Simulation summary

formula & case & method & remark & segregation energy from a substitutional site in bulk WSi2 (negative if bound) (most stable site) [eV] \\
\hline
Cu occupying W sites at the (211) twin boundary of C11b WSi2 & 0.85 nm² per solute atom & PBEsol & not checked against measurements & -0.94 \\